ordered Sn0.1Si0.4Ge0.5 [I-4], +2% strain along [100], no Poisson relaxation; r2SCAN; ⟨d_NN⟩: 2.437 Å; minimum first-shell coordination distance d_min of Sn: 2.627 Å; longest Sn–X distance (X = first-shell neighbor): 2.637 Å